the gas-phase ligand exchange V(N(CH3)2)4 + SiH2Cl2 → V(N(CH3)2)3Cl + SiH2ClN(CH3)2 / ωB97M-V//ωB97X-D3(BJ) (remark: not checked against measurements) / heat of reaction ΔH at 298 K: -58.7 kJ/mol / ΔG_rxn (100 °C, 1 bar): -69.5 kJ/mol / ΔG_rxn (200 °C, 1 bar): -72.2 kJ/mol / ΔG_rxn (300 °C, 1 bar): -74.8 kJ/mol / ΔG_rxn (400 °C, 1 bar): -77.4 kJ/mol
gas-phase silylation NbH3Cp2 + SiH4 → NbH3(SiH3)Cp + CpH / r2SCAN-D4//ωB97X-D3(BJ) (remark: not checked against measurements) / heat of reaction ΔH at 298 K: 273.6 kJ/mol
gas-phase oxidative addition of CH₃OH to Co(CH₂CHCH₂)(CO)₂ to form CoH(CH₂CHCH₂)(CH₃O)(CO)₂ / CCSD(T)//ωB97X-D3(BJ) (remark: the same calculation in ωB97M-V missed its lab check on transition metals' reaction enthalpies; a large T1 diagnostic; a species has a lower, rearranged form; the path may end in a higher isomer of the product) / heat of reaction ΔH at 298 K: 50.7 kJ/mol
the gas-phase ligand exchange SnH2Cl2 + BH3 → SnH3Cl + BH2Cl / PBE0-D3(BJ)//ωB97X-D3(BJ) (remark: not checked against measurements) / heat of reaction ΔH at 298 K: -18.9 kJ/mol
YCl₃ + SiH(CH₃)₃ → YHCl₂ + SiCl(CH₃)₃ (gas-phase ligand exchange) / ωB97M-V//ωB97X-D3(BJ) (remark: not checked against measurements) / heat of reaction ΔH at 298 K: 112.2 kJ/mol / ΔG_rxn (100 °C, 1 bar): 107.4 kJ/mol / ΔG_rxn (200 °C, 1 bar): 105.4 kJ/mol / ΔG_rxn (300 °C, 1 bar): 103.3 kJ/mol / ΔG_rxn (400 °C, 1 bar): 101.1 kJ/mol
reaction of Ti(CH₃)Cl₃ with Si₂Cl₆ to form Ti(SiCl₃)(CH₃)Cl₂ and SiCl₄ in the gas phase / r2SCAN-D4//ωB97X-D3(BJ) (remark: not checked against measurements) / heat of reaction ΔH at 298 K: 97.7 kJ/mol
the gas-phase ligand exchange Cu(acac)2 + SiH2I2 → Cu(acac)I + SiH2IOC(CH3)(CHC(CH3)(O)), acac: acetylacetonate / ωB97M-V//ωB97X-D3(BJ) (remark: not checked against measurements) / heat of reaction ΔH at 298 K: -7.6 kJ/mol / ΔG_rxn (100 °C, 1 bar): -14.6 kJ/mol / ΔG_rxn (200 °C, 1 bar): -16.4 kJ/mol / ΔG_rxn (300 °C, 1 bar): -18.1 kJ/mol / ΔG_rxn (400 °C, 1 bar): -19.9 kJ/mol
reaction of PtCl₂(CO)₂ with Si₂Cl₆ to form Pt(SiCl₃)Cl(CO)₂ and SiCl₄ in the gas phase / CCSD(T)//ωB97X-D3(BJ) (remark: not checked against measurements) / heat of reaction ΔH at 298 K: -126.1 kJ/mol